Computed values

With LDA, we obtain for LiCaCoH6 (space group F-43m, No. 216) a static dielectric constant of 11.2.
With r²SCAN, we obtain for ScZr3 (space group P4/mmm, No. 123) (with the lattice vectors of YZr3) a mean distance to the nearest neighbour of 3.197 Å and a mean distance from the Sc site to its 12 nearest neighbours of 3.388 Å.
With DD-r²SCANH, we obtain for Ga3P2As (space group I-4m2, No. 119) (under biaxial strain of -3% in the (001) plane, other dimensions fixed) a calculated smallest direct gap of 2.320 eV.
With DD-RSH-CAM, we obtain for MgZrIrTl (space group F-43m, No. 216) (with the lattice vectors of MgZrIrAl) a calculated smallest direct gap of 1.722 eV.
Calculations on CaMg2H6 (space group P4/mmm, No. 123) (+1.6% (110) biaxial strain) with r²SCAN yield a lattice constant a of 3.698 Å, a lattice constant c of 7.912 Å, a density of 1.454 g/cm³, a mean distance to the nearest neighbour of 1.972 Å, a shortest distance from H to its first shell of neighbours of 1.830 Å and a longest distance from H to its first shell of neighbours of 2.125 Å.
Calculations on LiVN2 (space group I-42d, No. 122) with r²SCAN yield a lowest optical phonon at the zone centre (negative if imaginary) of 279.7 cm⁻¹, a mean electronic relative permittivity of 8.536, a long-wavelength refractive index (mean over directions) of 2.922 and a birefringence (extraordinary less ordinary index) of 0.428.
With rev-vdW-DF2, we obtain for hexagonal Pd2Ge (space group P-62m) (-2% biaxial strain in the (0001) plane) a density of states within about 0.2 eV of the Fermi level of 0.224 states/eV per atom, an energy relative to the unstrained cell of 4.246 meV/atom and a mean in-plane stress, positive in tension of -2.277 GPa.
Calculations on ordered Sn0.5Ge1.5C (space group P3m1, No. 156) (-0.8% (0001) biaxial strain) with PBEsol yield a volume of 16.6 Å³ per atom.